r²SCAN+rVV10 predicts that PdSnS4 [P2/m] has a field gradient Vzz (Sn) of -4.35 ×10²¹ V/m² and a field gradient's asymmetry (Sn) of 0.70.
r2SCAN predicts that orthorhombic Zn6Mg6Sc [Immm] has an elastic constant (C44) of 38.4 GPa, an elastic constant (C55) of 41.7 GPa and an elastic constant (C66) of 48.5 GPa.
r2SCAN predicts that tetragonal Cu2CaO2 [I41/amd] has a gap slope with pressure of -48.6 meV/GPa, a calculated gap slope with log volume of 3.79 eV, a calculated least direct gap slope with log volume of 3.79 eV and a hydrostatic bulk modulus of 77.9 GPa.
r2SCAN gives tetragonal PdNi3Ti8 [P4/mmm] a resistivity times mean free path along worst axis of 19.2 ×10⁻¹⁶ Ω m².
r2SCAN gives Rb2GeCl2F4 [C2/m] an electrons per atom (filled shells, Rb 4p) of 6.0, a band centre from the valence band top (filled shells, Rb 4p) of -7.93 eV, an electrons per atom (filled shells, Ge 4s) of 0.7, a band centre from the valence band top (filled shells, Ge 4s) of -7.22 eV, an electrons per atom (filled shells, Ge 4p) of 0.8 and a band centre from the valence band top (filled shells, Ge 4p) of -4.07 eV.
r²SCAN shifted to the HSE06 gap predicts that tetragonal YCeO2Te [I4mm] has a calculated onset above band gap of 0.44 eV, an onset of direct absorption at 10 per μm of 2.90 eV, a direct absorption at 589 nm of 0.00 per μm and an efficiency of an ideal solar cell 0.5 μm thick by direct absorption of 7.8 %.
r2SCAN gives monoclinic KAgN4O12 [P21/c] an energy above hull of 0.0 meV/atom, a cohesive energy of 3.63 eV/atom and a density of 2.53 g/cm³.
HSE06 gives CsPtAtO6 [P312] a calculated band gap of 2.12 eV.
r²SCAN shifted to the HSE06 gap predicts that tetragonal WBaO4 has a refractive index at 589 nm (across c) of 1.91 and a refractive index at 589 nm (along c) of 1.89. In experiments on it, the refractive index is 1.8426 (tetragonal, single crystal, at 589 nm, in the basal plane, 298 K) and the refractive index is 1.8405 (tetragonal, single crystal, at 589 nm, along c, 298 K).
r2SCAN predicts that In2Al4O9 [P-3c1] has a bulk over shear modulus of 2.04, a longitudinal sound speed of 8.25 km/s, a transverse sound speed of 4.49 km/s, a mean sound speed of 5.01 km/s, a Debye temperature of 696 K and a minimum lattice thermal conductivity of 2.1 W/(m K).
r2SCAN gives orthorhombic LiBr·H2O [Cmcm] a hole mass (along b) of 0.78 m_e, a hole mass (along c) of 1.9 m_e and a hole mass (along a) of 5.1 m_e.
r2SCAN predicts that antifluorite Ir2P has a wavelength (dip in reflectance) of 600 nm and a reflectance (dip in reflectance) of 28 %.
r²SCAN+rVV10 shifted to the HSE06 gap gives monoclinic PaRbBr5 [C2/c] an onset of direct absorption at 1 per μm of 4.44 eV, a calculated onset above band gap of 1.22 eV, an onset of direct absorption at 10 per μm of 5.82 eV, a direct absorption at 589 nm of 0.00 per μm and an efficiency of an ideal solar cell 0.5 μm thick by direct absorption of 0.2 %.
r2SCAN predicts that orthorhombic SnSr6Si2 [Immm] has a nearest neighbours (Si–Si) of 2.48 Å, a nearest neighbours (Sr–Si) of 3.15 Å and a nearest neighbours (Sr–Sn) of 3.49 Å.
r2SCAN predicts that cubic IrRh7 [Fm-3m] has a states at Fermi level with spin-orbit coupling of 1.20 per eV per atom and a cohesive energy with spin-orbit coupling of 5.41 eV/atom.
r²SCAN+U gives orthorhombic MoNa2RbF6 [Pnnm] a volume of 15.7 Å³/atom.